Simulation summary

Within transition-state theory on optB88-vdW//r2SCAN+rVV10, the reaction O-H* + HfI4 → O-HfI3* + HI at a full inhibitor layer of (dimethylamino)trimethylsilane (bound by SiMe3(NMe2) + H* → SiC3H9* + C2H7N; 2.8 per nm²) on OH-terminated amorphous SiO2 (4.1 OH nm⁻²) (1.45 nm² cell, gas at 10 Pa) (remark: not checked against measurements; an unconfirmed saddle; one patch of a glass that a learned potential made; the slab has a lower form; with estimated vibrations) is found to have an Arrhenius activation energy for reaction from the adsorbed state (250 °C) of 1.95 eV, a log10 of the surface reaction rate constant relative to the adsorbed state, k in s⁻¹, T = 250 °C of -5.8, a decadic logarithm of the reverse reaction rate constant, k in s⁻¹, at 250 °C of 8.9 and a log10 of the reactive uptake coefficient at 250 °C of -18.6.
Within vdW-DF2, Ru(acac)3 adsorbed on Ru(0001), with a full layer of H in fcc hollows (coverage 0.63 per nm², intact) (remark: not checked against measurements) is found to have an adsorption energy, negative when adsorption is favourable of -0.70 eV.
Within LAK on r2SCAN geometries, an O atom (bonded to 1 In, 1 Ga and 2 Zn; 2.83 Å from the defect) at an O vacancy holding two H (charge +2; as one H on metal and a hydroxyl; the missing O was bonded to 3 In and 1 Zn; nearest metals In at 2.1 Å, In at 2.1 Å, In at 2.6 Å, Zn at 2.7 Å and Ga at 3.2 Å) in amorphous InGaZnO4 quenched at 3 K/ps (remark: such values missed their lab check; a learned potential made the glass) is found to have a ¹⁷O NMR quadrupolar coupling parameter C_Q of 2.29 MHz.
interstitial H in amorphous In-Zn-O with an In/Zn atomic ratio of 1/5 (150-atom sample no. 5) was studied in HSE06 (relaxed in HSE06) (remark: a learned potential made the glass; the activation energy is too high, to judge by measurements), where its long-range diffusion barrier relative to the most stable site, q = +1 equals 1.22 eV.
Within ωB97M-V//r2SCAN+rVV10, the reaction H2(g) + Cl* → H* + HCl(g) (exchange with a surface group; the two bonds swap partners) at a surface Si atom on Cl-terminated Si0.5Ge0.5(001)-(2×1), pseudomorphically strained to Si (−2.0%) (2.36 nm² cell) (remark: not checked against measurements; one random arrangement of the alloy) is found to have an adsorption energy before reaction (negative if bound) of -0.04 eV, a reaction energy after desorption of the gaseous product, relative to the separated reactants of 0.72 eV, a reaction energy excluding product desorption (separated reactants to adsorbed products) of 0.54 eV and an energy of desorption of the gaseous product of 0.17 eV.
antipolar orthorhombic (Pbca) HfO2 (clamped to the polar phase's (001) plane at -1% biaxial strain, in its own lowest orientation) was studied in DFT-PBEsol (remark: not checked against measurements), where its theoretical energy band gap equals 4.30 eV.
The reaction Si-H* + HfCl4 → Si-HfCl3* + HCl (ligand exchange on a hydrogen-ended surface) on H-terminated Si(100)-(2×1) with one H per dimer atom (1.18 nm² cell) was studied in r2SCAN+rVV10, where its R(H-Cl) in the transition-state geometry, new bond equals 1.36 Å, its R(Hf-Si) in the transition-state geometry, new bond equals 2.75 Å, its R(Si-H) in the transition-state geometry, bond broken equals 2.22 Å, its R(Hf-Cl) in the transition-state geometry, bond broken equals 2.77 Å and its minimum possible magnitude of the imaginary frequency at the saddle point equals 233 cm^-1.
A defect pair of an aluminum vacancy and germanium replacing aluminum in alpha-Al2O3 (#167) (charge +1, spin 3/2, about C3 symmetry, nucleus: Al with 6 O at 1.82 to 2.00 Å, 1.93 Å from the atom with the most spin, mean of 3 alike) was studied in hybrid DFT (HSE06) (remark: a state with opposed spins is lower; the ground state is unsure; the isotropic part lacks core polarization), where its aluminum-27 A-tensor principal value closest to zero equals -7.28 MHz, its principal ²⁷Al hyperfine coupling of second-largest magnitude equals -8.59 MHz and its principal ²⁷Al hyperfine coupling of largest magnitude equals -8.76 MHz.
Within PBEsol ΔSCF on r2SCAN geometries, tungsten replacing silicon in 4H-SiC (#186) (4H polytype, charge +2, on the Si site with 4 C at 1.88 to 1.89 Å, atom: C with 3 Si at 1.93 Å and 1 W at 1.96 Å, 2.0 Å from the defect) (remark: such values missed their lab check) is found to have a C 1s core-level shift relative to the same site in the perfect crystal of 1.21 eV and a ΔEB(C 1s) relative to the perfect-crystal C site average of 1.23 eV.
the gas-phase reaction AlH(NMe2)2 → Al(NMe2)2 + H was studied in CCSD(T)//PBE0-D3(BJ) (remark: not checked against measurements), where its bond dissociation enthalpy, ΔH_298 equals 365.0 kJ/mol.
the CH3C/Rh(111) adsorption system was studied in rev-vdW-DF2, where its shortest adsorbate-to-substrate C–Rh bond distance equals 1.98 Å, its length of the C–C bond in the adsorbed state equals 1.49 Å and its C–H bond distance in the adsorbate equals 1.10 Å.
Within harmonic transition-state theory on rev-vdW-DF2, the surface reaction CCHCHC(O)CHC(ads) + O(ads) → CCHC(O)CHCC(ads) + OH(ads) on Mo(110) (remark: this method missed its lab check on barriers) is found to have a log10 k_fwd (s⁻¹ per site, unit coverages) at 200 °C of -6.3, a log10 k_fwd (s⁻¹ per site, unit coverages) at 300 °C of -2.9, a log10 k_fwd (s⁻¹ per site, unit coverages) at 400 °C of -0.5 and a log10 of the backward rate constant in site⁻¹ s⁻¹ at 300 °C and unit coverages of 5.7.